With r2SCAN shifted to the HSE06 gap, we obtain for KV5Se8 in Cm a calculated onset above band gap of 0.06 eV, an onset of direct absorption at 10 per μm of 1.16 eV, a direct absorption at 589 nm of 29 per μm and an efficiency of an ideal solar cell 0.5 μm thick by direct absorption of 27.3 %. With r2SCAN+U+rVV10 shifted to the HSE06 gap, we obtain for CsWCl6 in R-3 a calculated onset above band gap of 0.62 eV, an onset of direct absorption at 10 per μm of 2.49 eV, a direct absorption at 589 nm of 4.0 per μm and an efficiency of an ideal solar cell 0.5 μm thick by direct absorption of 12.2 %. Calculations on Rb2PaPu2Se6 in C2/m with r2SCAN+rVV10 shifted to the HSE06 gap yield a calculated onset above band gap of 0.02 eV, an onset of direct absorption at 10 per μm of 2.24 eV, a direct absorption at 589 nm of 0.00 per μm and an efficiency of an ideal solar cell 0.5 μm thick by direct absorption of 11.0 %. With r2SCAN shifted to the HSE06 gap, we obtain for Ag5PSe4Cl2 in Amm2 a calculated onset above band gap of 0.44 eV, an onset of direct absorption at 10 per μm of 2.84 eV, a direct absorption at 589 nm of 0.011 per μm and an efficiency of an ideal solar cell 0.5 μm thick by direct absorption of 13.2 %. Calculations on K2ScPuO4 in P2/m with r2SCAN shifted to the HSE06 gap yield a calculated onset above band gap of 0.03 eV, an onset of direct absorption at 10 per μm of 3.03 eV, a direct absorption at 589 nm of 0.00 per μm and an efficiency of an ideal solar cell 0.5 μm thick by direct absorption of 14.3 %. Calculations on MoSeS in P-6m2 with r2SCAN+rVV10 shifted to the HSE06 gap yield a calculated onset above band gap of 0.84 eV, an onset of direct absorption at 10 per μm of 2.07 eV, a direct absorption at 589 nm of 13 per μm and an efficiency of an ideal solar cell 0.5 μm thick by direct absorption of 12.9 %. Calculations on Ag2AlBO4 in I-4 with r2SCAN shifted to the HSE06 gap yield a calculated onset above band gap of 0.58 eV, an onset of direct absorption at 10 per μm of 4.96 eV, a direct absorption at 589 nm of 0.00 per μm and an efficiency of an ideal solar cell 0.5 μm thick by direct absorption of 3.6 %. Calculations on AgBiPdS3 in P212121 with r2SCAN shifted to the HSE06 gap yield a calculated onset above band gap of 0.07 eV, an onset of direct absorption at 10 per μm of 1.87 eV, a direct absorption at 589 nm of 28 per μm and an efficiency of an ideal solar cell 0.5 μm thick by direct absorption of 29.1 %. Calculations on Zr2Ni2InSb in Pm with r2SCAN shifted to the HSE06 gap+SOC yield a calculated onset above band gap of 0.16 eV, an onset of direct absorption at 10 per μm of 1.19 eV, a direct absorption at 589 nm of 43 per μm and an efficiency of an ideal solar cell 0.5 μm thick by direct absorption of 7.0 %. Calculations on 1T-Gd2CBr2 with r2SCAN+rVV10 shifted to the HSE06 gap yield a calculated onset above band gap of 0.08 eV, an onset of direct absorption at 10 per μm of 1.11 eV, a direct absorption at 589 nm of 15 per μm and an efficiency of an ideal solar cell 0.5 μm thick by direct absorption of 28.5 %. Calculations on Na2NiGaO4 in P2/m with r2SCAN+U shifted to the HSE06 gap yield a calculated onset above band gap of 0.23 eV, an onset of direct absorption at 10 per μm of 2.25 eV, a direct absorption at 589 nm of 0.00 per μm and an efficiency of an ideal solar cell 0.5 μm thick by direct absorption of 17.1 %. With r2SCAN shifted to the HSE06 gap, we obtain for Ca2BiH in P4/nmm a calculated onset above band gap of 1.10 eV, an onset of direct absorption at 10 per μm of 2.46 eV, a direct absorption at 589 nm of 5.0 per μm and an efficiency of an ideal solar cell 0.5 μm thick by direct absorption of 8.3 %. With r2SCAN+rVV10 shifted to the HSE06 gap, we obtain for CrAmO6 in C2 a calculated onset above band gap of 0.01 eV, an onset of direct absorption at 10 per μm of 3.23 eV, a direct absorption at 589 nm of 0.00 per μm and an efficiency of an ideal solar cell 0.5 μm thick by direct absorption of 11.7 %. With r2SCAN shifted to the HSE06 gap, we obtain for Na2PuS3 in C2/m a calculated onset above band gap of 0.24 eV, an onset of direct absorption at 10 per μm of 2.06 eV, a direct absorption at 589 nm of 15 per μm and an efficiency of an ideal solar cell 0.5 μm thick by direct absorption of 23.1 %. With r2SCAN shifted to the HSE06 gap, we obtain for ordered NbRuSb0.5As0.5 in Pm a calculated onset above band gap of 1.10 eV, an onset of direct absorption at 10 per μm of 2.30 eV, a direct absorption at 589 nm of 1.4 per μm and an efficiency of an ideal solar cell 0.5 μm thick by direct absorption of 9.4 %. With r2SCAN+rVV10 shifted to the HSE06 gap, we obtain for ordered Cs0.5K1.5CuAs in Pm a calculated onset above band gap of 0.36 eV, an onset of direct absorption at 10 per μm of 2.45 eV, a direct absorption at 589 nm of 3.7 per μm and an efficiency of an ideal solar cell 0.5 μm thick by direct absorption of 21.5 %. Calculations on C6N3S2F8 in P-1 with r2SCAN+rVV10 shifted to the HSE06 gap yield a calculated onset above band gap of 0.00 eV, an onset of direct absorption at 10 per μm of 1.37 eV, a direct absorption at 589 nm of 0.00 per μm and an efficiency of an ideal solar cell 0.5 μm thick by direct absorption of 20.3 %. With r2SCAN shifted to the HSE06 gap, we obtain for SrLaON in P4/mmm a calculated onset above band gap of 0.27 eV, an onset of direct absorption at 10 per μm of 2.11 eV, a direct absorption at 589 nm of 10 per μm and an efficiency of an ideal solar cell 0.5 μm thick by direct absorption of 24.7 %. Calculations on TlMnBr6 in C2/m with r2SCAN+U+rVV10 shifted to the HSE06 gap yield a calculated onset above band gap of 0.19 eV, an onset of direct absorption at 10 per μm of 1.43 eV and an efficiency of an ideal solar cell 0.5 μm thick by direct absorption of 26.6 %. With r2SCAN+rVV10 shifted to the HSE06 gap, we obtain for Ba2InSbTe5 in Pnma a calculated onset above band gap of 0.34 eV, an onset of direct absorption at 10 per μm of 1.97 eV, a direct absorption at 589 nm of 16 per μm and an efficiency of an ideal solar cell 0.5 μm thick by direct absorption of 24.4 %. With r2SCAN shifted to the HSE06 gap, we obtain for Ag4MnGe2S7 in Cc a calculated onset above band gap of 0.09 eV, an onset of direct absorption at 10 per μm of 2.87 eV, a direct absorption at 589 nm of 0.00 per μm and an efficiency of an ideal solar cell 0.5 μm thick by direct absorption of 17.0 %. With r2SCAN+rVV10 shifted to the HSE06 gap, we obtain for Ca4BiNSe in Cmcm a calculated onset above band gap of 0.32 eV, an onset of direct absorption at 10 per μm of 2.67 eV, a direct absorption at 589 nm of 4.3 per μm and an efficiency of an ideal solar cell 0.5 μm thick by direct absorption of 20.6 %. With r2SCAN shifted to the HSE06 gap, we obtain for Na4InIr3S8 in R-3m a calculated onset above band gap of 0.27 eV, an onset of direct absorption at 10 per μm of 2.98 eV, a direct absorption at 589 nm of 0.00 per μm and an efficiency of an ideal solar cell 0.5 μm thick by direct absorption of 12.9 %. With r2SCAN shifted to the HSE06 gap, we obtain for BiCuO2 in P6_3/mmc a calculated onset above band gap of 1.21 eV, an onset of direct absorption at 10 per μm of 3.35 eV, a direct absorption at 589 nm of 0.00 per μm and an efficiency of an ideal solar cell 0.5 μm thick by direct absorption of 4.0 %.